According to DFT-r2SCAN, a freestanding 1.94-nm-diameter nanowire oriented along the [110] direction of cobalt disilicide (CoSi₂) (space group Fm-3m) (89 atoms per unit cell, composition Co₃₀Si₅₉, T = 300 K, transport along the wire axis) (remark: not checked against measurements; its moments are unsure; another spin state competes) has a ballistic-limit conductance (chemical potential shift Δμ = -0.2 eV) of 26.2 G₀, a ballistic-limit conductance (chemical potential shift Δμ = -0.1 eV) of 24.1 G₀, a ballistic-limit conductance (chemical potential shift Δμ = +0.1 eV) of 23.8 G₀ and a ballistic-limit conductance (chemical potential shift Δμ = +0.2 eV) of 23.7 G₀.

At the harmonic transition-state theory on rev-vdW-DF2 level, the reaction Mo(PhEt)2* → Mo(PhEt)* + PhEt* on Mo(110) (PhEt: ethylbenzene) (remark: this method missed its lab check on barriers; an adsorbate's ring lies on the surface, and has nearly left its metal; the path may rise further; only an estimate, as no saddle converged) shows a log₁₀(k_−1/s⁻¹), reverse step, per site with θ = 1 for each reacting adsorbate, T = 300 °C of -26.6.

According to r2SCAN-D4/SMD//B3LYP-D4, the aqueous reaction CH3C(O)OOH + SiF3(Si(GeH3)2(SiH3)) → CH3COOH + SiF3(OSi(GeH3)2(SiH3)) (undissociated molecules at 1 mol/L in pure water, no explicit solvent) (remark: checked against only a few measurements) has a free-energy change ΔG from reactants to products at 25 °C of -485.7 kJ/mol.

At the rev-vdW-DF2 level, an ordered monolayer of the phosphonic acid C6H6F9O3P (R-PO(OH)2 → RPO3H* + ½ H2, R = 1H,1H,2H,2H-perfluorohexyl) on bare (111)-oriented iridium surface (molecules packed at 2.24 per nm², 1 to a cell) (remark: not checked against measurements; a thicker slab probably binds a little more strongly) shows a ΔE_rxn per molecule (vs uncoated surface + gas, negative if favourable) of -1.41 eV and a SAM formation energy per area vs the unfunctionalized surface and gas-phase precursor (favorable when negative) of -3.2 eV/nm².

At the DFT-r2SCAN level, a Zn atom (bonded to 4 O; 2.62 Å from the defect) at interstitial H (charge +1; as a hydroxyl; nearest metals Zn at 2.4 Å, Zn at 2.5 Å, Zn at 2.5 Å, Zn at 2.6 Å and Zn at 2.6 Å) in non-crystalline Ga-Zn oxide of metal composition Ga:Zn = 1:5 (remark: not checked against measurements; a learned potential made the glass; without the cell's charged background, about 0.2 eV higher per unit of positive charge; with the core hole its sign may differ) shows an initial-state chemical shift of the Zn 1s binding energy from its mean in the defect-free film of -0.18 eV and a defect-induced initial-state shift in the Zn 1s binding energy of the same atom of 0.23 eV.

According to LAK on r2SCAN geometries, F-43m GaSb containing 5.5×10²⁰ cm⁻³ of Al_Ga defects (3.12% of Ga sites) (periodic dopant array, charge state q = 0, cell fixed to the undoped r2SCAN+rVV10 lattice, no SOC) (remark: not checked against measurements) has an energy of the L valley above the CBM (undoped) of 0.126 eV, a Δ(EL − Ec) of the L conduction valley on doping of -0.021 eV, an energy of the Δ valley (0.81 of the way from Γ to X) above the conduction band minimum in the undoped host of 0.455 eV and a change from undoped to doped in the band-edge-referenced energy of the conduction valley 0.81 of the way from the zone centre to X of -0.037 eV.

At the DFT-r2SCAN level, an O atom (bonded to 1 In and 3 Zn; 3.63 Å from the defect) at an O vacancy (charge 0; the missing O was bonded to 1 In, 1 Ga and 2 Zn; nearest metals Zn at 1.8 Å, In at 1.9 Å, Zn at 1.9 Å, Ga at 2.5 Å and Zn at 3.4 Å) in amorphous In-Ga-Zn oxide (In:Ga:Zn = 1:1:2) (remark: not checked against measurements; a learned potential made the glass; with the core hole its sign may differ) shows an initial-state chemical shift of the O 1s binding energy from its mean in the defect-free film of -0.31 eV and a defect-induced initial-state shift in the O 1s binding energy of the same atom of -0.03 eV.

At the HSE06 on r2SCAN+rVV10 geometries level, antipolar orthorhombic (Pbca) HfO2 with N on 3.12% of the anion sites and H on 3.12% of the anion sites (Hf₃₂O₆₀N₂H₂ cell at its equilibrium lattice parameters) (remark: not checked against measurements) shows a highest occupied level relative to that of the polar Pca2_1 phase, aligned at the anions of 0.14 eV and a ΔEC relative to the polar Pca21 phase (aligned at the anions) of -0.18 eV.

According to DFT-HSE06, Mg on In's site next to Mg on In's site in bixbyite In2O3 (space group Ia-3) (charge -1, spin 1/2, on the In site with 6 O at a mean 2.18 Å and the In site with 6 O at a mean 2.19 Å, about C1 symmetry, nucleus: In with 6 O at 2.14 to 2.24 Å, 4.69 Å from the atom with the most spin) (remark: this charge is never the stable one; the isotropic part lacks core polarization) has an indium-115 isotropic HFC constant of -36.3 MHz and an anisotropic ¹¹⁵In hyperfine interaction constant b (A∥ = a + 2b) of 2.17 MHz.

According to r2SCAN-D4//ωB97X-D3(BJ), the gas-phase dissociative ionization e⁻ + ScEt2(OH) → ScEt2⁺ (rearranged) + OH + 2 e⁻ (remark: not checked against measurements) has a thermochemical threshold at 0 K of 10.76 eV.

According to ωB97M-V//r2SCAN+rVV10, the reaction Ga* + 3 F* + H(Me2amd)(g) → Ga vacancy + GaF2(Me2amd)(g) + HF(g) (Me2amd = N,N'-dimethylacetamidinate) at a top Ga atom (originally bonded to 5 F) on glassy GaF₃ (A = 1.39 nm² per surface cell) (remark: r2SCAN+rVV10 missed its lab check on which materials etch; one site of one small amorphous model) has a net reaction energy per atom removed of 2.26 eV.

According to RPBE, a single In adatom at an A step (with a square microfacet) of Al(111) (remark: the same calculation in r2SCAN+rVV10 missed its lab check on metal adatoms) has a ΔE_ads at the bottom of the step, from the free atom (negative for exothermic adsorption) of -2.307 eV.

At the DFT-r2SCAN level, an H interstitial near where Si₃N₄ meets the (1-100) face of GaN (on the a-Si₃N₄ side, 3.4 Å from interface 2, bonds: 1 N at charge +1, 1 Si at charge -1) (remark: one site in one model; a metastable level in HSE06; the H stays a proton, with its electrons on the stack's own atoms; the same calculation in HSE06 missed its lab check) shows a thermodynamic charge transition level ε(0/-1) referenced to the GaN valence band maximum of 1.19 eV.

According to r2SCAN+rVV10 on r2SCAN geometries, a single interstitial Rh atom in a-CaMgSi₂O₆ (εF = Eg/2, referenced to the VBM) (remark: not checked against measurements; a learned potential made the glass) has a preferred charge state of 1 e.

According to PBEsol on HSE06 geometries, a vanadium substitutional on silicon next to a chlorine substitutional on carbon in 4H-silicon carbide (4H polytype, charge +3, spin 1/2, on the quasi-cubic site of C and the quasi-cubic site of Si, about Cs symmetry, nucleus: Cl with 3 Si at 2.30 to 2.31 Å and 1 V at 2.47 Å, part of the defect, 2.47 Å from the atom with the most spin) has a quadrupolar coupling constant CQ of chlorine-35 of 2.50 MHz and a Voronoi spin population of the atom of 0.011 electrons.

According to r2SCAN+rVV10, ferroelectric Pca21-phase Hf₀.₅Zr₀.₅O₂ with uncompensated V_O (1.56% of O sites) (in-plane lattice fixed to the polar phase's (111) plane at +2% biaxial strain, most stable orientation of this phase, one Hf₁₆Zr₁₆O₆₃ special quasirandom structure) (remark: not checked against measurements) has a smallest pseudocubic lattice constant of 5.082 Å, a pseudocubic lattice parameter bpc, with apc ≤ bpc ≤ cpc of 5.089 Å and a longest pseudocubic lattice parameter of 5.298 Å.